Computed values

La2Hf2O7 (C2/m) by AM05 => formation energy -3.49 eV atom⁻¹
CdMg2O3 (P4/nmm) by r²SCAN => formation energy -2.35 eV atom⁻¹
Sn3Pt3ScLu2Li3 (Imm2) by GGA-PBEsol => formation energy -0.95 eV atom⁻¹
V2Nb3HfN6 (P3m1) by HSE => formation energy -1.22 eV atom⁻¹
ZnBaLiF6 (P312) by r²SCAN => formation energy -2.93 eV atom⁻¹
ZnHg2PbTe4 (P-4m2) by HSE => formation energy -0.32 eV atom⁻¹
Pt3S2 (R32) by r²SCAN => formation energy -0.06 eV atom⁻¹
InSbO2 (P63/mmc) by r²SCAN => formation energy -1.32 eV atom⁻¹
GaTlCu2Se4 (I-42m) by MACE-MPA-0+D3(BJ) (machine-learned potential) => formation energy -0.33 eV atom⁻¹
GaInScMg (Pmmm) by HSE => formation energy -0.44 eV atom⁻¹
Ti2VHfN4 (Cmmm) by r²SCAN => formation energy -1.72 eV atom⁻¹
RuV2TiN2 (Imm2) by LDA (remark: doubtful: it includes the strain energy of another functional's geometry) => formation energy -1.02 eV atom⁻¹
AgZrGe2 (P4/nmm) by r²SCAN+D3(BJ)+SOC => formation energy -0.42 eV atom⁻¹
ordered Ta0.5Nb0.5N (P-62m) by r²SCAN => formation energy -1.34 eV atom⁻¹
Au4Cu3 (I4/mmm) by r²SCAN => formation energy -0.03 eV atom⁻¹
Al2GaP2Sb (I-4m2) by GGA-PBEsol => formation energy -0.30 eV atom⁻¹
TiNb3CN3 (Pm-3m) by r²SCAN => formation energy -1.21 eV atom⁻¹
Al2Ga3InN6 (P3m1) by PET-OMat-S (machine-learned potential) => formation energy -0.68 eV atom⁻¹
In2Mg2Se3Te2 (P-3m1) by LDA => formation energy -0.73 eV atom⁻¹
Ca2Ge4As3P (Pm) by HSE (remark: doubtful: it includes the strain energy of another functional's geometry) => formation energy -0.42 eV atom⁻¹
Ca2ZnO3 (P-3m1) by GGA-PBEsol => formation energy -2.45 eV atom⁻¹
ordered Rb2S0.5Se0.5 (P4/mmm) by LDA => formation energy -1.12 eV atom⁻¹
Nb2TiB6 (R-3m) by PET-OMAD-S (machine-learned potential) => formation energy -0.91 eV atom⁻¹
Sr2Zn2BiSbF2 (P4mm) by r²SCAN => formation energy -1.92 eV atom⁻¹